At the TASK level, V_O near the a-SiO2/1L-MoS2 interface (z = 4.1 Å into a-SiO2 (z = 0 at interface 1), bonding neighbors: 2 Si) (remark: one site in one model; one charge is only metastable; includes a wider rearrangement of the stack; the same calculation in HSE06 missed its lab check) shows an E(+2/0) − E_v, 1L-MoS2 of -0.98 eV.
At the HISS level, V_O near the a-HfO2/1L-MoS2 interface (z = 5.0 Å into a-HfO2 (z = 0 at interface 2), bonding neighbors: 3 Hf) (remark: one site in one model; one charge is only metastable; the defect moves or rebonds away from this site; not converged with the cell's size; a lower structure may be missing; the same calculation in HSE06 missed its lab check) shows an E(+2/+1) − E_v, 1L-MoS2 of 5.95 eV and an E(+2/0) − E_v, 1L-MoS2 of 4.46 eV.
According to HISS, S_O near the a-Al2O3/monolayer MoS2 interface (z = 6.6 Å into a-Al2O3 (z = 0 at interface 1), bonding neighbors: 3 Al) (remark: one site in one model; a metastable level in HSE06; includes a wider rearrangement of the stack; the same calculation in HSE06 missed its lab check) has an E(+2/+1) − E_v, 1L-MoS2 of 1.92 eV.